Task: estimate the r²SCAN result for YCo3 [R-3m, rhombohedral].
Answer: magnetization M 1.01 μB per atom
In experiments on YCo3 (R-3m), the saturation moment per atom is 0.38 μB (crystalline, average Co moment).

Task: estimate the r²SCAN result for CsGaTe2 [I4/mcm].
Answer: magnetization M 0.00 μB per atom